First-principles data

[HSE06] monoclinic HfO2 (P21/c), Mg on Hf's site next to a vacancy of O, on the O site with 3 Hf neighbours at a mean 2.08 Å, net spin 1 μB at charge +1 and 0 μB at charge 0 (remark: one charge is never the lowest (negative U)): transition level ε(+/0) measured from the VBM = 0.73 eV, transition level ε(+/0) measured down from the CBM = 4.99 eV
[r2SCAN+rVV10] (101)-oriented alpha-cristobalite SiO₂ with 4.9 Q3 Si-OH surface sites per nm², band of the bend of OH bonded to La and Si (mixed with the bend of OH bonded to Si; Si-O stretch of OH bonded to Si; one mode per cell) at the reacting site before the step La-O-H* + HfCl4 → La-O-HfCl3* + HCl (earlier: LaCp3 binds at O-H and loses Cp as CpH, then H2O replaces the grafted group's Cp with OH, releasing CpH (twice)), 1.6 nm² cell (remark: such values missed their lab check in r2SCAN+rVV10; other bonds also changed, which the equation doesn't show): harmonic wavenumber = 944 cm⁻¹